According to r²SCAN, the substitutional Al-P pair (both on Mo sites) in Mo (space group Im-3m, cubic) (108-site supercell, pair separation 3.23 Å, lattice-site separation 3.15 Å, 4 common host neighbors) (remark: this method missed its lab check on indium's pairs in Cu and Ag) has a binding energy (positive for attraction) of -0.162 eV.